Formula & Case & Theory & Remark & Result \\
\hline
methylated a-SiO$_2$ slab modeling SiOCH, bearing 2.8 Si-CH$_3$ groups and 1.4 OH groups per nm² & reaction O-H* + HfCl4 → O-HfCl3* + HCl, 1.45 nm² supercell, gas pressure 10 Pa & transition-state theory on HSE06-D3(BJ)//r2SCAN+rVV10 & r2SCAN+rVV10 missed its lab check on sticking probabilities; one patch of a glass that a learned potential made; the slab may have a lower form & log10 of the site-normalized net reaction rate in s⁻¹ at 150 °C, with competing channels neglected 4.1; log10 of the site-normalized net reaction rate in s⁻¹ at 250 °C, with competing channels neglected 3.6; log10 of the site-normalized net reaction rate in s⁻¹ at 350 °C, with competing channels neglected 3.1; log10 of the site-normalized net reaction rate in s⁻¹ at 450 °C, with competing channels neglected 2.6 \\
pristine Ru(0001) & reaction Ta(NMe2)5 → C10H29N5Ta* + H* (by C-H scission; Ta(NMe2)5 = pentakis(dimethylamido)tantalum) at a full inhibitor layer of acetic acid (bound by AcOH → C2H3O2* + ½ H2; 7.6 per nm²), less one molecule per cell,, 1.57 nm² supercell, gas pressure 10 Pa & transition-state theory on rev-vdW-DF2//r2SCAN+rVV10 & not checked against measurements; a product has no bond to the surface, and might desorb; assumes that the H is carried off; with estimated vibrations & log10 of the site-normalized net reaction rate in s⁻¹ at 150 °C, with competing channels neglected -24.3; log10 of the site-normalized net reaction rate in s⁻¹ at 250 °C, with competing channels neglected -20.9; log10 of the site-normalized net reaction rate in s⁻¹ at 350 °C, with competing channels neglected -18.5 \\
TiN(100) (clean surface) & reaction RuCp2 → C10H9Ru* + H* (by C-H scission, on the surface's metal atoms; RuCp2 = bis(cyclopentadienyl)ruthenium) at a full inhibitor layer of 3-hexyne (bound by hexyne → C6H9* + ½ H2; 2.8 per nm²), less one molecule per cell,, 1.78 nm² supercell, gas pressure 10 Pa & transition-state theory on r2SCAN+rVV10 & not checked against measurements; assumes that the H is carried off; with estimated vibrations & log10 of the site-normalized net reaction rate in s⁻¹ at 150 °C, with competing channels neglected -8.0; log10 of the site-normalized net reaction rate in s⁻¹ at 250 °C, with competing channels neglected -6.4; log10 of the site-normalized net reaction rate in s⁻¹ at 350 °C, with competing channels neglected -5.3 \\
a-Si$_3$N$_4$ surface bearing 4.3 NH$_2$ groups and 4.3 NH groups per nm² & reaction N-H* + HfCp(OMe)3 → N-Hf(C5H5)(OMe)2* + MeOH (HfCp(OMe)3 = (cyclopentadienyl)trimethoxohafnium), 1.16 nm² supercell, gas pressure 10 Pa & transition-state theory on rev-vdW-DF2//r2SCAN+rVV10 & this method missed its lab check on sticking probabilities; its edge-sharing tetrahedra may be unusually reactive; one patch of a glass that a learned potential made; the slab has a lower form & log10 of the site-normalized net reaction rate in s⁻¹ at 150 °C, with competing channels neglected -1.3; log10 of the site-normalized net reaction rate in s⁻¹ at 250 °C, with competing channels neglected -1.9; log10 of the site-normalized net reaction rate in s⁻¹ at 350 °C, with competing channels neglected -2.4; log10 of the site-normalized net reaction rate in s⁻¹ at 450 °C, with competing channels neglected -2.8 \\